{"compound": "monoclinic In2Se5", "space_group": "C2", "method": "r2SCAN+rVV10", "mass density [g/cc]": 5.26, "E_coh [eV/atom]": 3.13}
{"compound": "Sr2GaAl", "space_group": "R3m", "method": "r2SCAN", "average volume per atom [Å^3/atom]": 35.5}
{"compound": "monoclinic Mo3(OH)I5", "space_group": "C2/c", "method": "r2SCAN", "exfoliation energy per unit area [meV/Å²]": 3.2}
{"compound": "trigonal BaMgO2", "space_group": "P3121", "method": "r2SCAN+rVV10", "average volume per atom [Å^3/atom]": 16.8}